Calculated properties

DFT (r2SCAN) gives As$_{\mathrm{O}}$ in α-quartz SiO$_2$ (space group No. 154) (charge -1) an average net Bader charge of 2 silicon atoms at a distance of 2.2 Å from the defect centre of 2.83 e, an average net Bader charge of 2 oxygen atoms at a distance of 3.0 Å from the defect centre of -1.63 e, a Q_Si (Bader, single atom at r = 3.0 Å from the defect centre) of 3.22 e, an average net Bader charge of 4 oxygen atoms at a distance of 3.1 Å from the defect centre of -1.63 e, a Q_O (Bader, single atom at r = 3.2 Å from the defect centre) of -1.63 e and an average net Bader charge of 2 oxygen atoms at a distance of 3.3 Å from the defect centre of -1.62 e. r²SCAN on r²SCAN+rVV10 geometries gives a surface Si atom (bonded to 3 Si, and to S of the adsorbate; 0.4 Å below the adsorbate-free surface's top heavy atom; one of 2 alike) beside intact adsorbed SF4 on pristine p(2×2)-reconstructed Si(100) with buckled dimers (coverage 0.85 per nm²) (remark: at best metastable, as a reacted form is lower) an atoms-in-molecules (AIM) charge on Si in the ground state of 0.30 e, a final-state partial charge on Si from Bader analysis, including the charge of the core hole of -0.93 e and a full span of initial-state Si 2p3/2 XPS shifts within the set of like atoms (highest − lowest) of 0.12 eV. r²SCAN on r²SCAN+rVV10 geometries gives a Si atom (bonded to 4 H) of intact adsorbed SiH4 on bare β-Si3N4(0001) (coverage 0.67 per nm²) (remark: the surface is metastable, as it has a lower form; at best metastable, as a reacted form is lower) an atoms-in-molecules (AIM) charge on Si in the ground state of 2.58 e, a final-state partial charge on Si from Bader analysis, including the charge of the core hole of 1.66 e and a Bader electrons gained by the adsorbate upon core-hole creation (overestimates the charge transfer) of 0.37. DFT (r2SCAN) predicts that a vacancy of C next to interstitial H in 4H-SiC (space group P63mc) (4H polytype, charge -1, on the C site with 4 Si at 1.89 Å, atom: Si with 3 C at 1.90 to 1.99 Å and 1 Si at 2.61 Å, 1.7 Å from the defect) (remark: the vacancy's electrons may be shared out unevenly) has a QTAIM atomic charge of Si in the ground state of 1.91 e and a shift in the QTAIM atomic charge of Si from its value in the defect-free crystal of -0.82 e.